Ca2MnZr3O9 (P-3) by DFT-r2SCAN → volume 13.2 Å³/atom
CsKAgTeBr (Cmc2_1, No. 36) by a fit to the RPA's screening (on r²SCAN's bands) → inverse range of the screening 1.11 Å⁻¹
Pb15MoS16 (I4/mmm) by r²SCAN+rVV10 (remark: the magnetic order is undecided) → largest atomic moment 2.26 μB, magnetisation 0.05 T, size of the spin polarisation at Fermi level 44 %, lead of parallel spins over the best other order -3 meV per magnetic atom
Na6VO4(O2)2 (P21/m) by DFT-r2SCAN → volume 14.0 Å³/atom